{"compound": "Zr2AuAl", "space_group": "P4/mmm", "method": "DFT-r2SCAN", "CIE 1976 lightness": 78, "CIE 1976 a* coordinate": 1, "CIELAB b*": 6, "C* (CIELAB color)": 6}